{"formula": "MgAl2As2Se2S2", "sg": "P-3m1", "xc": "optB86b-vdW", "magnetic moment [μB per atom]": 0.00}
{"formula": "La3ONS2", "sg": "C2/m", "xc": "r²SCAN", "coherence fraction κC/(κP + κC) at 300 K from r2SCAN BTE calculations [%]": 4, "τ_4ph⁻¹/τ_tot⁻¹ for heat-carrying modes (r2SCAN-BTE, T = 300 K) [%]": 7}
{"formula": "betaII-Li2ZnSiO4", "xc": "r²SCAN", "volumetric mass density [g/cc]": 3.54, "ΔE vs. competing phases [meV/atom]": -36, "energy of cohesion [eV per atom]": 5.08}
{"formula": "hexagonal ordered SrCd0.5Zn1.5", "sg": "P-6m2", "xc": "GGA-PBEsol", "average volume per atom [Å^3/atom]": 25.2}
{"formula": "rhombohedral AcB3S6", "sg": "R3", "xc": "r²SCAN", "magnetic moment [μB per atom]": 0.00}
{"formula": "monoclinic ZnGaTeCl3", "sg": "C2/m", "xc": "optB86b-vdW", "volumetric mass density [g/cc]": 3.65, "ΔE vs. competing phases [meV/atom]": 49}
{"formula": "LiNi3Al4", "sg": "P4/mmm", "xc": "r²SCAN", "magnetic moment [μB per atom]": 0.00}
{"formula": "trigonal Rh2H3", "sg": "P-3m1", "xc": "r²SCAN", "average volume per atom [Å^3/atom]": 7.3}